Computed values

1. titanium disilicide (space group Cmcm, orthorhombic), Co_Si, the 4c Si site whose nearest neighbor is Si at 2.38 Å: RPBE (remark: not checked against measurements) defect formation energy relative to the lowest-energy Co site at the Ti-rich limit where a native defect becomes spontaneous 0.63 eV, defect formation energy relative to the lowest-energy Co site at the Si-rich limit where a native defect becomes spontaneous 1.29 eV, relative formation energy of Co (most stable site = 0) at chemical potentials midway between the two limits 0.63 eV
2. oxygen interstitial (O_i) in amorphous In-Ga oxide with In:Ga = 1:5, at a site where it rests at charge 0 as a peroxide ion, with O bonded to Ga at 1.93 Å, Ga at 2.01 Å, and O bonded to Ga at 1.94 Å, Ga at 2.18 Å, Fermi level at the conduction band minimum, against ½O2: DFT-HSE06 (remark: a learned potential made the glass; not checked against measurements, and a related check on crystals missed; one site in one model) formation energy in charge state 0 1.04 eV, formation energy in charge state -2 -1.79 eV
3. aqueous oxidation of the Si-Si bond of SiH3-SiH3 (a cluster model of silicon) by H2SO5, 3 further explicit waters, etchant at 1 mol/L, its parts already together, one-step oxidation: r2SCAN-D4/SMD//B3LYP-D4 (remark: this method missed its lab check; the change with temperature is unreliable) base-10 logarithm of the per-bond Eyring rate in s⁻¹ at 80 °C and a pre-associated etchant concentration of 1 mol L⁻¹ -0.6, base-10 logarithm of the per-bond Eyring rate in s⁻¹ at 130 °C and a pre-associated etchant concentration of 1 mol L⁻¹ 0.1
4. splitting of a free HfF2Cl molecule into neutral HfFCl and F fragments: r2SCAN-D4//ωB97X-D3(BJ) (remark: not checked against measurements) bond dissociation energy at 0 K 7.02 eV